DFT results

## Sr2In2Ge3 [C2/m]
r²SCAN results
average partial charge on strontium by Bader partitioning: 1.39 e
average partial charge on indium by Bader partitioning: 0.22 e
average partial charge on germanium by Bader partitioning: -1.07 e

## orthorhombic francium peroxide [Immm]
r²SCAN+rVV10 results
formation energy from the elements: -1.13 eV/atom

## tetragonal SrMg2AuSn [I4mm]
r²SCAN results
product of resistivity and electron mean free path along the least favourable axis: 21.2 ×10⁻¹⁶ Ω m²

## monoclinic Ca3UN4 [P2/c]
r²SCAN + spin-orbit coupling results
r2SCAN+SOC band gap: 1.40 eV

## MgNiCo5O12 [P1]
r²SCAN+U+rVV10 results
m*e (∥ layers): 11 m_0
electron DOS effective mass: 10 m_0
300 K effective density of conduction-band states NC: 8.2e+20 per cm³
gap to the next-higher conduction band in the same spin channel: 0.08 eV
effective hole mass: 11 m_0
in-plane hole effective mass: 7.3 m_0

## tetragonal LaPdAl3 [I4mm]
r²SCAN results
volume-specific absorption cross-section σ_abs/V of a small sphere in H₂O (400–700 nm): 17 μm²/μm³
volume-specific absorption cross-section σ_abs/V of a small sphere in H₂O (700–1350 nm): 5.4 μm²/μm³

## rhombohedral Mg2Zr2Zn15 [R-3m]
r²SCAN results
interstitial electron count per f.u.: 0.04

## LaAu4In3 [R-3m]
r²SCAN results
remark: metallic, and in good metals electrons carry most of the heat
K/μ: 4.37
longitudinal speed of sound: 2.89 km/s
transverse speed of sound: 1.21 km/s
Debye sound velocity vD: 1.37 km/s
Debye temperature: 144 K
minimum lattice thermal conductivity κ_min: 0.37 W m⁻¹ K⁻¹

## rhombohedral CaZr4Se8 [R-3m]
r²SCAN+rVV10 results
bare plasma frequency ωpl: 2.96 eV
r.m.s. Fermi speed: 4.97 ×10⁵ m/s
interconnect figure of merit ρλ: 29.0 ×10⁻¹⁶ Ω m²
ωp,min: 1.35 eV
largest intraband plasma frequency: 3.50 eV
resistivity scaling figure of merit ρλ for the best axis: 20.9 ×10⁻¹⁶ Ω m²

## CrTeCl [P3m1]
r²SCAN+rVV10 shifted to the HSE06 gap results
refractive index perpendicular to the c axis at 589 nm: 3.77
refractive index nc at 589 nm: 3.11

## rhombohedral SrNi6Ga12 [R-3m]
r²SCAN results
density of states at the Fermi level: 0.26 per eV per atom

## chalcopyrite zinc silicon nitride
r²SCAN shifted to the HSE06 gap results
refractive index perpendicular to the c axis at 589 nm: 2.18
refractive index nc at 589 nm: 2.15
experimental value: ZnSiN2 (Pna21): refractive index = 2.179 (film, at 676.4 nm, in the basal plane, TE min guided mode, assumed to be n_x), refractive index = 2.205 (film, at 676.4 nm, along c, TE max guided mode, assumed to be n_z)

## tetragonal Nb2Pd9Zn [P4/mmm]
r²SCAN results
EFG Vzz (Nb): 1.39 ×10²¹ V/m²
asymmetry parameter of the electric field gradient at Nb: 0.00
magnitude of the Nb quadrupole coupling constant: 10.8 MHz
highest-frequency Nb NQR line: 1.80 MHz
EFG Vzz (Zn): 0.59 ×10²¹ V/m²
asymmetry parameter of the electric field gradient at Zn: 0.00

## Ti2FeIr2CuGa2 [P-4m2]
r²SCAN results
relative change in magnetic moment per unit volumetric strain, (dM/M)/(dV/V): 2.36
hydrostatic bulk modulus: 191 GPa

## orthorhombic Y6AuZn5 [Cmmm]
r²SCAN results
dNN(Y–Zn): 3.03 Å
dNN(Y–Au): 3.09 Å

## cubic ytterbium hexaboride [Pm-3m]
r²SCAN results
ytterbium 5d occupation number per atom: 1.2
Yb 5d-band center vs. EF (occupied states): -5.89 eV
ytterbium 4f occupation number per atom: 13.8
Yb 4f-band center vs. EF (occupied states): -0.26 eV
boron 2p occupation number per atom: 2.5
B 2p-band center vs. EF (occupied states): -5.23 eV

## tetragonal V3Cr2Ru [P4/mmm]
r²SCAN results
remark: metallic, and in good metals electrons carry most of the heat
K/μ: 1.80
longitudinal speed of sound: 6.23 km/s
transverse speed of sound: 3.52 km/s
Debye sound velocity vD: 3.92 km/s
Debye temperature: 498 K
minimum lattice thermal conductivity κ_min: 1.3 W m⁻¹ K⁻¹

## ZrTiO4 [C2/m]
r²SCAN results
magnitude of the Ti quadrupole coupling constant: 10.8 MHz
highest-frequency Ti NQR line: 2.25 MHz

## orthorhombic Ba2AgN [Cmcm]
r²SCAN+rVV10 results
barium 5p occupation number per atom: 5.9
Ba 5p-band center vs. EF (occupied states): -13.21 eV
silver 4d occupation number per atom: 9.9
Ag 4d-band center vs. EF (occupied states): -4.68 eV
nitrogen 2p occupation number per atom: 4.7
N 2p-band center vs. EF (occupied states): -1.31 eV

## monoclinic Rb2ZnSbH [P2_1/m]
r²SCAN+rVV10 results
average partial charge on rubidium by Bader partitioning: 0.75 e
average partial charge on zinc by Bader partitioning: 0.24 e
average partial charge on antimony by Bader partitioning: -1.18 e
average partial charge on hydrogen by Bader partitioning: -0.56 e

## monoclinic Ni2Pd4Cu3 [C2/m]
r²SCAN results
nickel 3d occupation number per atom: 8.8
Ni 3d-band center vs. EF (occupied states): -1.95 eV
palladium 4d occupation number per atom: 9.4
Pd 4d-band center vs. EF (occupied states): -2.83 eV
copper 3d occupation number per atom: 9.8
Cu 3d-band center vs. EF (occupied states): -2.32 eV

## rhombohedral Ba3Cu3Si2 [R-3m]
r²SCAN results
volume-specific absorption cross-section σ_abs/V of a small sphere in H₂O (400–700 nm): 19 μm²/μm³
volume-specific absorption cross-section σ_abs/V of a small sphere in H₂O (700–1350 nm): 7.3 μm²/μm³

## hexagonal Y3RhIn3Ge2 [P-62m]
r²SCAN results
product of resistivity and electron mean free path along the least favourable axis: 39.8 ×10⁻¹⁶ Ω m²

## monoclinic Hg4CdAs2I4 [P2_1]
r²SCAN + spin-orbit coupling results
SOC-induced valence-band spin splitting: 28 meV
coefficient α of the SOC-induced valence-band spin splitting: 0.26 eV Å
conduction-electron spin splitting: 0.00 meV
linear spin-splitting coefficient of the conduction band: 0.22 eV Å

## cubic NiAlP [F-43m]
r²SCAN results
modulus of rigidity (G): 52.5 GPa
Young's modulus: 141 GPa
Poisson's ratio: 0.34
ρ: 4.84 g/cm3
hydrostatic bulk modulus: 149 GPa
universal anisotropy index A^U: 1.8

## rhombohedral Sc2HfVO6 [R3]
r²SCAN+U results
15 component of the elastic stiffness tensor in Voigt notation: -2.6 GPa

## orthorhombic MnSn2TeO8 [Cmmm]
r²SCAN+U results
modulus of rigidity (G): 87.0 GPa
Young's modulus: 226 GPa
Poisson's ratio: 0.30
ρ: 6.36 g/cm3
hydrostatic bulk modulus: 184 GPa
universal anisotropy index A^U: 1.4

## V7Ga3 [C2/m]
r²SCAN results
product of resistivity and electron mean free path along the least favourable axis: 66.4 ×10⁻¹⁶ Ω m²

## SrAu4Al [Cmcm]
r²SCAN results
EFG Vzz (Sr): -2.69 ×10²¹ V/m²
asymmetry parameter of the electric field gradient at Sr: 0.61
magnitude of the Sr quadrupole coupling constant: 19.8 MHz
highest-frequency Sr NQR line: 3.20 MHz
EFG Vzz (Al): 1.97 ×10²¹ V/m²
asymmetry parameter of the electric field gradient at Al: 0.92

## rhombohedral Ca2Pt3Sb [R-3m]
r²SCAN results
bare plasma frequency ωpl: 5.18 eV
r.m.s. Fermi speed: 7.58 ×10⁵ m/s
interconnect figure of merit ρλ: 14.9 ×10⁻¹⁶ Ω m²
ωp,min: 4.07 eV
largest intraband plasma frequency: 6.89 eV
resistivity scaling figure of merit ρλ for the best axis: 9.62 ×10⁻¹⁶ Ω m²

## Y5O4(SeO3)2Cl3 [C2/m]
r²SCAN results
mean Y Bader volume: 12.7 Å3
mean Se Bader volume: 14.6 Å3
mean Cl Bader volume: 30.3 Å3
mean O Bader volume: 13.9 Å3

## orthorhombic Y2ZrRhPt2Zn3 [Amm2]
r²SCAN results
reflection dip wavelength λ_dip: 480 nm
dip reflectivity R_dip: 44 %